{"formula": "OH/H-terminated Si(100)-(2×1) (one of each per dimer, all OH on the same side of the dimer row)", "case": "band of the rock of CH3 bonded to C (mixed with the rock of CH3 bonded to N; the highest in wavenumber of 3 such; 2 modes per cell) at the reacting site after the step O-H* + Hf(NEtMe)4 → O-Hf(NEtMe)3* + HNEtMe, lateral cell size 1.2 nm²", "xc": "r2SCAN+rVV10", "remark": "not checked against measurements; the product may have lower forms", "integrated IR absorption intensity per cell, polarised along the surface normal [km/mol]": 9.5}
{"formula": "fluorinated bixbyite Y2O3(111), with 3.1 bridging F per nm²", "case": "surface Y atom (bonded to 5 O, and to O of the adsorbate; 1.4 Å below the adsorbate-free surface's top heavy atom; one of 3 alike) beside reacted acetic acid (split into C2H3O2 (on Y) and H (on O)), coverage 0.52 per nm²", "xc": "r2SCAN ΔSCF on r2SCAN+rVV10 geometries", "remark": "its lab check passed, but had no case like this; its calibration, in a metal, may not carry over; other products may be lower; less sure for a transition metal in a compound", "BE(Y 3d5/2) relative to E_vac of the surface prior to adsorption (single-line experimental calibration) [eV]": 161.42}
{"formula": "single Pt adatom at a close-packed step of V(110)", "xc": "PBEsol", "closest V contact distance at the base of the step [Å]": 2.42, "q_Bader at the step foot [e]": -1.18, "absolute value of the Hirshfeld magnetic moment at the step's foot [μB]": 0.00}
{"formula": "SnO2(110) (rutile, initially clean) following 1:2 O-to-F exchange of 3.1 O/nm²", "case": "reaction O(surface) + 2 HF(g) → 2 F(surface) + H2O(g), lateral cell area of 1.29 nm²", "xc": "RPA@PBEsol//r2SCAN+rVV10", "remark": "not checked against measurements; sensitive to the slab's thickness", "mean reaction energy between zero coverage and this coverage [eV]": -1.70}
{"formula": "GaAs (gallium arsenide)", "sg": "F-43m", "case": "ordered alloy with Mn substituting for 1 of 8 Ga atoms, charge-neutral Ga7MnAs8 cell with F-43m symmetry, under [111] uniaxial tensile stress, remaining stresses zero", "xc": "r2SCAN", "length of the most stretched Ga–As bond at 0% tensile strain [Å]": 2.463, "length of the most stretched Ga–As bond at 1% tensile strain [Å]": 2.478, "length of the most stretched Ga–As bond at 2.5% tensile strain [Å]": 2.500, "length of the most stretched Ga–As bond at 5% tensile strain [Å]": 2.541, "length of the most stretched Ga–As bond at 7.5% tensile strain [Å]": 2.590, "length of the most stretched Ga–As bond at 10% tensile strain [Å]": 2.649}
{"formula": "pristine (001) facet of monoclinic-phase ZrO2", "case": "etch step *ZrF3 + HF(g) → *ZrF3-F + H (on 1 F) (HF splitting its H-F bond; once the site has reacted with 3 HF), periodic slab with a lateral area of 1.07 nm²", "xc": "r2SCAN+rVV10", "remark": "not checked against measurements; the surface is metastable, as it has a lower form", "E_ads of the reactant (negative if bound) [eV]": -0.67, "E_product,min − E_reactants for the same dissociation, product bonding not necessarily as written [eV]": -0.23}
{"formula": "triply charged cation [Ni(NH3)3(H2O)3]³⁺ in water", "case": "octahedral, S = 1/2", "xc": "B3LYP-D4/C-PCM with no outer waters", "shortest Ni–N bond length to ammonia ligands [Å]": 1.931, "longest Ni–NH3 bond distance [Å]": 1.936, "shortest Ni–O_w bond distance [Å]": 1.983, "longest Ni–OH2 bond length [Å]": 2.148}
{"formula": "cubic Al3As4In", "sg": "P-43m", "case": "Cu substitutional on In, ordered alloy", "xc": "r2SCAN", "net atomic charge of Cu from Bader analysis, defect charge state -2 [e]": 0.21}